Simulation summary

At the r²SCAN+rVV10 with HSE06 band edges level, P-4m2 AlInAs2(112) [zincblende (110)] on P41212 SiO2(100) shows a valence offset (film less substrate) of 3.16 eV and a conduction offset (film less substrate) of -2.99 eV. According to r²SCAN+rVV10 with HSE06 band edges, XeF$_{2}$(101) on a CuCrO$_{2}$(1-102) substrate has a valence offset (film less substrate) of -0.62 eV and a conduction offset (film less substrate) of -0.01 eV.